Relaxed structures from a DFT study of BF3 adsorbed on hydroxylated bixbyite In2O3(111), with 3.4 bridging OH per nm²

They can include metastable forms and reference structures, such as a clean host or a free molecule. Learned potentials proposed many of the starting structures, and made any amorphous part.

A slab (BF3H12In48O78), relaxed in r2SCAN+rVV10 with the first 49 atoms held:
142
Lattice="14.3236 0 0 -7.1618 12.4046 0 0 0 28" pbc="T T F"
H 4.276 0.312 5.001
H 11.913 3.546 5
H 5.291 8.563 5
H 0.086 6.326 5.257
H -1.729 9.163 5.256
H 1.632 9.319 5.257
O 4.125 0.157 5.938
O 12.12 3.493 5.937
O 5.232 8.755 5.94
O -0.043 6.332 6.211
O 1.694 9.202 6.211
O -1.659 9.272 6.21
O 3.449 5.996 6.622
O -3.696 6.417 6.621
O 0.241 12.394 6.621
O 8.838 3.029 6.812
O 5.363 3.233 6.812
O 7.277 6.14 6.812
O 10.528 0.131 6.859
O 2.008 3.218 6.858
O 8.942 9.053 6.859
In -1.904 5.331 7.169
In 3.492 8.091 7.17
In -1.595 11.385 7.169
In 3.666 1.933 7.328
In 7.031 1.986 7.265
In 10.812 2.209 7.328
In 9.084 5.096 7.264
In 5.364 5.319 7.264
In 7 8.26 7.328
In -0.003 8.269 7.389
In 1.7 5.216 7.525
In -3.497 8.32 7.525
In 1.79 11.269 7.525
In 0.347 2.245 7.673
In -5.394 10.978 7.673
In 5.04 11.583 7.672
O 1.87 0.644 7.817
O 12.826 1.298 7.816
O 6.782 10.46 7.818
O -0.257 4.351 8.133
O 3.517 10.007 8.134
O -3.268 10.448 8.133
O 5.279 0.783 8.196
O 11.002 4.181 8.196
O 5.197 7.437 8.195
O -1.653 7.294 8.305
O 1.667 7.327 8.305
O -0.021 10.185 8.306
O 7.324 2.233 9.334
O 5.446 4.941 9.325
O 8.717 5.201 9.327
O 10.547 1.847 9.537
O 3.477 2.34 9.525
O 7.449 8.213 9.519
O 1.947 4.881 9.683
O -3.91 8.278 9.686
O 1.961 11.649 9.701
O -5.559 11.141 9.845
O 0.282 2.015 9.851
O 5.261 11.646 9.852
In 2.054 0.873 10.172
In 5.423 1.277 10.21
In 12.527 1.338 10.177
In 10.499 4.046 10.208
In 5.562 7.063 10.203
In 6.889 10.179 10.166
In 0.007 4.143 10.298
In -3.586 10.333 10.31
In 3.572 10.321 10.304
In 7.157 4.128 10.359
In 8.77 1.197 10.502
In 3.818 4.212 10.463
In 1.79 6.924 10.452
In 8.901 6.983 10.456
In -2.061 7.395 10.45
In 0.267 10.485 10.459
O -0.292 6.254 10.763
O 1.889 9.018 10.766
O -1.613 9.537 10.765
O -1.926 3.381 10.945
O 5.194 9.029 10.94
O -3.263 12.386 10.953
O 10.839 5.928 11.12
O 3.764 6.415 11.132
O 6.902 0.06 11.154
O 5.596 3.039 11.373
O 8.881 3.33 11.391
O 6.994 6.027 11.369
O 1.624 0.973 12.314
O 7.18 10.478 12.298
O 12.582 0.95 12.355
O 9.169 0.908 12.538
O 0.306 3.966 12.464
O 3.324 4.062 12.466
O 9.023 7.486 12.454
O -3.892 10.198 12.484
O 3.59 10.631 12.465
O 1.49 6.981 12.8
O -1.868 7.623 12.791
O 0.352 10.19 12.774
In -0.344 6.048 12.943
In -1.782 9.684 12.949
In 2.097 9.082 12.956
In -1.602 3.071 13.077
In 5.362 9.385 13.106
In -3.69 12.333 13.115
In 7.136 12.392 13.212
In 3.496 6.047 13.33
In 10.65 6.345 13.315
In 0.159 12.39 13.341
In 5.202 3.16 13.446
In 7.273 6.288 13.444
In 10.82 0.073 13.506
In 1.891 2.925 13.477
In 8.853 2.987 13.473
In 8.747 9.292 13.462
O -2.001 5.048 13.72
O 3.778 8.131 13.771
O -1.796 11.602 13.772
O 6.998 2.094 13.887
O 8.947 5.057 13.878
O 5.466 5.228 13.88
O 3.657 1.823 14.042
O 6.914 8.289 14.036
O 10.897 2.382 14.055
O -0.006 1.954 14.377
O -5.515 11.404 14.397
O 5.47 11.367 14.351
O 1.876 11.759 14.649
O 2.176 4.777 14.689
O -4.106 8.118 14.682
H -0.277 2.044 15.301
H 5.464 11.36 15.315
H -5.452 11.52 15.352
B 10.973 2.266 15.505
H 2.296 4.773 15.643
H -4.206 7.979 15.628
H 1.878 12.018 15.577
F 11.181 0.843 15.774
F 9.745 2.638 16.047
F 12.056 2.941 16.042
